First-principles data

Ti3C2N [P-3m1], on the lattice of Zr3C2N; HSEsol+SOC; DOS within ~0.2 eV of E_F 0.215 states/eV per atom
WAl5 [R32], +2.4% uniaxial strain along [1-100]; DFT (PBEsol); softest optical mode frequency at q = 0 (negative if unstable) 145.2 1/cm
Au2ZnGeTe4 [I-4]; PET-OMat-S (machine-learned potential); Voigt–Reuss–Hill shear modulus 17.82 GPa; aggregate Young's modulus Y (VRH) 47.13 GPa; C11 60.42 GPa; C12 37.44 GPa; C13 36.74 GPa; C33 56.38 GPa
MgB2F8 [C2/m]; PBEsol+D3(BJ); formation energy per atom -3.06 eV atom⁻¹
Hf2PbN [P63/mmc]; HSE06 hybrid DFT; DOS within ~0.2 eV of E_F 0.326 states/eV per atom
Ca2Co3Au [R-3m], +1% biaxial strain in the (10-10) plane; HISS; theoretical VBM–CBM gap 0.00 eV
Nb4Mo [P-1]; HSE06 hybrid DFT; theoretical VBM–CBM gap 0.00 eV
Cd4S3Te [Cm], -0.5% uniaxial strain along [100]; DFT-LDA; energy relative to the unstrained structure 0.097 meV per atom; axial stress under uniaxial loading (tensile positive) -0.235 GPa
HfNbCr4 [F-43m], +3% biaxial strain in the (110) plane; DFT (PBEsol); softest optical mode frequency at q = 0 (negative if unstable) 161.2 1/cm
TaWMo [Amm2]; r2SCAN meta-GGA; electron-phonon coupling parameter 0.212; mean free path of electrons at 300 K 20.54 nm
Ca2InSbO6 [C2/m], +1.6% biaxial strain in the (100) plane, other dimensions held; r²SCAN+D3(BJ)-ATM; relative permittivity ε_r (electronic contribution, averaged over directions) 3.938; directionally averaged long-wavelength refractive index 1.984
Hf2CN [P4/nmm]; DFT (PBEsol); atomic volume 11.8 Å³ per atom
SnSi5 [Cmc21]; r2SCAN meta-GGA; bulk modulus 73 GPa
La2TiNbGe2 [P-4m2], -1% biaxial strain in the (001) plane; r2SCAN meta-GGA; DOS within ~0.2 eV of E_F 0.800 states/eV per atom; energy relative to the unstrained structure 2.286 meV per atom; avg. in-plane stress (+ = tension) -1.568 GPa
Gd3ScO [Pm-3m], +2.4% biaxial strain in the (001) plane, other dimensions held; r2SCAN meta-GGA (remark: not the ground state); DOS within ~0.2 eV of E_F 0.699 states/eV per atom; spin polarization P close to the Fermi level 22.67 %; largest on-site spin moment 7.293 Bohr magnetons; energy relative to the unstrained structure 10.84 meV per atom; avg. in-plane stress (+ = tension) 3.024 GPa
BaLa2O4 [Fd-3m]; PET-OMat-S (machine-learned potential); softest optical mode frequency at q = 0 (negative if unstable) 69.14 1/cm; isotropic average of the lattice thermal conductivity tensor at 300 K 4.706 W/(m K); average lattice thermal conductivity of the isotopically pure crystal at 300 K 4.710 W/(m K)
MgZnTe2 [P-4m2], +1.5% biaxial strain in the (100) plane; AM05; energy relative to the unstrained structure 3.319 meV per atom; avg. in-plane stress (+ = tension) 1.064 GPa
Nb2O2I3Br [P1]; r²SCAN+D3(BJ)-ATM (remark: doubtful); conduction-band effective mass 0.95 m0
InSbSeTe2 [C2/m]; PET-MAD-S 1.6+D3(BJ) (machine-learned potential); formation energy per atom -0.37 eV atom⁻¹
TiMnRhPb [F-43m]; DFT-LDA (remark: without LO-TO splitting); highest optical phonon frequency at Γ 223 1/cm
HgSnSe [Cmme], +2% biaxial strain in the (001) plane; rev-vdW-DF2; atomic volume 28.2 Å³ per atom
BeCd4S5 [I-4]; DFT (PBEsol); static ε_r 9.7
InCl [Cmcm], +1.5% biaxial strain in the (001) plane, other dimensions held; DFT (PBEsol); theoretical VBM–CBM gap 0.84 eV
Sc2In2AlN5 [R-3m]; AM05; theoretical E_g^dir 1.896 eV